Computed values

| Crystal | System | Functional | Remark | ΔE relative to on-surface N [eV] |
|---|---|---|---|---|
| subsurface interstitial N beneath the ferromagnetic Ni(111) surface | weakest-bound N at 4.2 atoms/nm² (2/cell), most stable subsurface site at depth ≤ 2.15 Å, others still adsorbed | r²SCAN+rVV10 on rescaled rev-vdW-DF2 geometries | the same calculation in rev-vdW-DF2 missed its lab check on pure metals | 0.68 |